Simulation summary

amorphous InGaZnO4 of low density (4.75 g/cm³), O atom (neighbours Ga at 1.82 Å (which has 4 O), Ga at 1.83 Å (4 O); 3.11 Å from the defect) at an O vacancy (charge 0; the missing O was bonded to 2 In, 1 Ga and 1 Zn; nearest metals Ga at 2.0 Å, Zn at 2.5 Å, In at 2.6 Å, In at 2.9 Å and Zn at 3.3 Å) by r²SCAN with a full core hole (remark: such values missed their lab check; a learned potential made the glass) -> O K-edge XAS onset shift vs. the same atom in the defect-free structure -0.80 eV, centre-of-gravity shift of the O K-edge absorption spectrum with respect to the same atom in the defect-free cell -0.01 eV